DFT results

Within RPBE//r²SCAN+rVV10, the reaction Zr* + F* + H2(g) → ZrH* + HF(g) at the added Zr atom (originally bonded to 6 F) on β-ZrF₄(100) plus one ZrF₄ formula unit (surface area of 1.54 nm² per cell) (remark: not checked against measurements) is found to have a ligand-uptake reaction energy of 1.90 eV.
The reaction Sn(SCH3)* + F* + CH3SH(g) → Sn(SCH3)2* + HF(g) at a top Sn atom (originally bonded to 6 F) on SnF4(001) (1.65 nm² cell) was studied in rev-vdW-DF2//r²SCAN+rVV10 (remark: not checked against measurements; a state may be metastable), where its ligand-uptake reaction energy equals 0.15 eV.
The reaction Hf(CNCH3)* + CNCH3(g) → Hf(CNCH3)2* at a top Hf atom (originally bonded to 4 O and 3 Cl) on chlorinated monoclinic HfO2(-111), with 9.2 Cl per nm² (1.31 nm² cell) was studied in r²SCAN+rVV10 (remark: not checked against measurements; a state may be metastable; includes the strain of a crowded layer; may include a rearrangement of the surface), where its ligand-uptake reaction energy equals -0.85 eV.
Within HSE06-D3(BJ)//r²SCAN+rVV10, the reaction Hf(dmae)2* + F* + Hdmae(g) → Hf(dmae)3* + HF(g) (dmae = 2-dimethylaminoethoxide) at a top Hf atom (originally bonded to 6 F) on HfF₄(100) slab (surface area of 1.52 nm² per cell) (remark: not checked against measurements; a state may be metastable) is found to have a ligand-uptake reaction energy of 0.17 eV.
Within rev-vdW-DF2//r²SCAN+rVV10, the reaction Al* + TMEDA(g) → Al(TMEDA)* (TMEDA = tetramethylethylenediamine) at a top Al atom (originally bonded to 6 F) on 6-coordinate surface site on α-AlF₃(011̄2) (surface area of 1.92 nm² per cell) (remark: not checked against measurements) is found to have a ligand-uptake reaction energy of -2.49 eV.
The reaction Ga(CF3COO)2* + F* + CF3COOH(g) → Ga(CF3COO)3* + HF(g) at a top Ga atom (originally bonded to 5 F) on fivefold site of GaF₃(011̄2) (surface area of 2.01 nm² per cell) was studied in r²SCAN+rVV10 (remark: not checked against measurements; a state may be metastable), where its ligand-uptake reaction energy equals 0.52 eV.
Within r²SCAN+rVV10, the reaction GaCl3(NMe3)* + NMe3(g) → GaCl3(NMe3)2* at a top Ga atom (originally bonded to 3 O) on clean (010) facet of β-Ga₂O₃ (surface area of 1.37 nm² per cell) (remark: not checked against measurements; a state may be metastable; the surface is metastable, as it has a lower form) is found to have a ligand-uptake reaction energy of -0.20 eV.
The reaction Ga(Me2amd)* + F* + H(Me2amd)(g) → Ga(Me2amd)2* + HF(g) (Me2amd = N,N'-dimethylacetamidinate) at a top Ga atom (originally bonded to 3 N and 3 F) on GaN(0001) with three F for every four top Ga atoms (surface area of 1.40 nm² per cell) was studied in rev-vdW-DF2//r²SCAN+rVV10 (remark: not checked against measurements; a state may be metastable; the polar slab has an unscreened field), where its ligand-uptake reaction energy equals 2.78 eV.